{"formula": "Mg₂Rh₅ZnB₂", "sg": "#127", "xc": "vdW-DF3-opt1", "DOS near EF (about ±0.4 eV) [states/eV per atom]": 0.343}
{"formula": "Zr₅Te₆", "sg": "#164", "xc": "HSE12", "DOS near EF (about ±0.4 eV) [states/eV per atom]": 0.365}
{"formula": "Rh₂Pd", "sg": "#164", "case": "zinc-for-palladium substitution (Zn_Pd), substituted fraction x = 1/9", "xc": "LDA", "DOS near EF (about ±0.4 eV) [states/eV per atom]": 1.482}
{"formula": "ZrTi3NbN5", "sg": "R3m", "xc": "GAM", "DOS near EF (about ±0.4 eV) [states/eV per atom]": 0.436}
{"formula": "CoGa2", "sg": "Cmcm", "xc": "r2SCAN", "DOS near EF (about ±0.4 eV) [states/eV per atom]": 0.377}
{"formula": "MgSc₂B₆", "sg": "#191", "xc": "TM", "DOS near EF (about ±0.4 eV) [states/eV per atom]": 0.234}
{"formula": "La2PdZn4Ga3", "sg": "P-4m2", "case": "neutral Zn interstitial, 30-atom cell", "xc": "BEEF-vdW", "DOS near EF (about ±0.4 eV) [states/eV per atom]": 0.436}
{"formula": "MoAl₅", "sg": "#15", "case": "yttrium-for-molybdenum substitution (Y_Mo), substituted fraction x = 1/6", "xc": "PBEsol", "DOS near EF (about ±0.4 eV) [states/eV per atom]": 0.270}
{"formula": "Cu₃AsTe₄", "sg": "#121", "case": "germanium-for-arsenic substitution (Ge_As), substituted fraction x = 1/4", "xc": "r2SCAN", "DOS near EF (about ±0.4 eV) [states/eV per atom]": 0.370}
{"formula": "RuRh₇", "sg": "#225", "case": "neutral interstitial oxygen (Oᵢ), supercell of 32 atoms", "xc": "vdW-DF3-opt1", "DOS near EF (about ±0.4 eV) [states/eV per atom]": 1.278}
{"formula": "SrZn₄Ge₃", "sg": "#123", "xc": "optB88-vdW", "DOS near EF (about ±0.4 eV) [states/eV per atom]": 0.222}
{"formula": "Sc₄PSe₂S", "sg": "#10", "case": "neutral selenium on the phosphorus site (Se_P), supercell of 32 atoms", "xc": "PBEsol", "DOS near EF (about ±0.4 eV) [states/eV per atom]": 0.461}
{"formula": "SrMg₆Sn₂", "sg": "#123", "case": "neutral magnesium-site vacancy (V_Mg) (site 3 of 3), supercell of 36 atoms", "xc": "HSE06", "DOS near EF (about ±0.4 eV) [states/eV per atom]": 0.287}
{"formula": "Ca₃InO", "sg": "#221", "case": "sodium-for-calcium substitution (Na_Ca), dopant: Na, 4.17%", "xc": "r2SCAN", "DOS near EF (about ±0.4 eV) [states/eV per atom]": 0.508}
{"formula": "La₃Ti₄O₁₂", "sg": "#38", "case": "neutral lanthanum-site vacancy (V_La) (site 3 of 3), supercell of 38 atoms", "xc": "WC", "DOS near EF (about ±0.4 eV) [states/eV per atom]": 0.424}
{"formula": "SrNi₄SbAs₂", "sg": "#123", "case": "neutral native strontium interstitial (Srᵢ), supercell of 32 atoms", "xc": "PBEsol", "DOS near EF (about ±0.4 eV) [states/eV per atom]": 0.848}
{"formula": "2H-NbS₂", "case": "rhenium-for-niobium substitution (Re_Nb), dopant: Re, 25%", "xc": "rev-vdW-DF2", "DOS near EF (about ±0.4 eV) [states/eV per atom]": 0.644}
{"formula": "ordered Hf₀.₇₅Ti₀.₂₅N", "sg": "#12", "case": "neutral nitrogen-site vacancy (V_N) (site 4 of 5), supercell of 48 atoms", "xc": "HSE06", "DOS near EF (about ±0.4 eV) [states/eV per atom]": 0.284}
{"formula": "YPd₇Si₂", "sg": "#139", "case": "neutral interstitial hydrogen (Hᵢ), supercell of 30 atoms", "xc": "LDA", "DOS near EF (about ±0.4 eV) [states/eV per atom]": 0.283}
{"formula": "AuCu6Sn5", "sg": "P-6m2", "case": "neutral Au-on-Sn antisite (site 3 of 3), 36-atom cell", "xc": "HSEsol", "DOS near EF (about ±0.4 eV) [states/eV per atom]": 0.305}
{"formula": "W₄PtCuAl₁₀", "sg": "#139", "case": "iron-for-aluminum substitution (Fe_Al) (next to 8 Al and 4 W), dopant: Fe, 5%", "xc": "SOGGA", "DOS near EF (about ±0.4 eV) [states/eV per atom]": 0.454, "spin polarisation of the electronic states near the Fermi level [%]": -7.15, "net spin magnetisation per cell [μB]": 4.007, "largest single-site spin moment (m_max) [μB]": 2.714}
{"formula": "Nb₄Mn₃Fe", "sg": "#47", "case": "neutral niobium-site vacancy (V_Nb) (next to 8 Mn), supercell of 32 atoms", "xc": "PBEsol", "DOS near EF (about ±0.4 eV) [states/eV per atom]": 0.734, "net spin magnetisation per cell [μB]": 0.000, "largest single-site spin moment (m_max) [μB]": 0.000}
{"formula": "YZnFeO₆", "sg": "#149", "xc": "r2SCAN", "remark": "doubtful", "DOS near EF (about ±0.4 eV) [states/eV per atom]": 0.720, "spin polarisation of the electronic states near the Fermi level [%]": -2.19, "alloy formation enthalpy from the P3̄1m parent compounds YZn₂O₆ and YFe₂O₆ [meV atom⁻¹]": -73.69}
{"formula": "ordered Hf₂.₅Zr₀.₅ZnO", "sg": "#38", "xc": "AM05", "DOS near EF (about ±0.4 eV) [states/eV per atom]": 0.639}
{"formula": "SrAg₂Zn", "sg": "#160", "case": "neutral interstitial hydrogen (Hᵢ), supercell of 32 atoms", "xc": "HSE06", "DOS near EF (about ±0.4 eV) [states/eV per atom]": 0.362}
{"formula": "ordered NbW₀.₅Mo₀.₅Se₄", "sg": "#1", "case": "neutral niobium-site vacancy (V_Nb) (site 1 of 2), supercell of 24 atoms", "xc": "r²SCAN+rVV10", "remark": "doubtful: the cells may differ in a second way, such as a distortion that only some of them made, so their differences needn't come from the stated change", "DOS near EF (about ±0.4 eV) [states/eV per atom]": 0.398}
{"formula": "Zn₂SnAs₃", "sg": "#9", "case": "neutral tin-site vacancy (V_Sn), supercell of 36 atoms", "xc": "PBEsol", "DOS near EF (about ±0.4 eV) [states/eV per atom]": 0.331}
{"formula": "ZrS", "sg": "#129", "case": "magnesium-for-zirconium substitution (Mg_Zr), dopant: Mg, 5%", "xc": "PBEsol", "DOS near EF (about ±0.4 eV) [states/eV per atom]": 0.552}
{"formula": "AuIn2", "sg": "Fm-3m", "case": "Ag substituting for In, 12.5% Ag", "xc": "MVS", "DOS near EF (about ±0.4 eV) [states/eV per atom]": 0.354}
{"formula": "Ta2Nb2Ru5Co", "sg": "Cm", "xc": "r2SCAN", "DOS near EF (about ±0.4 eV) [states/eV per atom]": 0.563, "alloy formation enthalpy from the C2/m parent compounds Nb₄Ru₅Co and Ta₄Ru₅Co [meV atom⁻¹]": 0.585}
{"formula": "Mg₃La₃AuIn₂", "sg": "#157", "case": "mercury-for-indium substitution (Hg_In), substituted fraction x = 1/12", "xc": "r2SCAN", "DOS near EF (about ±0.4 eV) [states/eV per atom]": 0.805}
{"formula": "V₂WFe", "sg": "#225", "case": "titanium-for-vanadium substitution (Ti_V), substituted fraction x = 1/16", "xc": "PBEsol", "DOS near EF (about ±0.4 eV) [states/eV per atom]": 0.726}